With r²SCAN+D4, we obtain for triclinic Te3SO12 [#2] an atomic volume of 12 Å3/atom.

With r²SCAN+U, we obtain for orthorhombic MoSi2O7 [#46] an enthalpy of formation of -2.6 eV/atom.

Calculations on triclinic barium iridium oxide Ba4IrO7 [#2] with DFT (r2SCAN) yield a maximum atomic magnetic moment μ_max of 1.16 μB, a Js of 0.00 T and an energy advantage of parallel spin alignment over the best alternative arrangement of -19 meV per magnetic atom.

With DFT (r2SCAN), we obtain for Pb12Ti11TcO35F [P1] (remark: the magnetic order is undecided) a net magnetic moment μ of 0.1 μB/atom.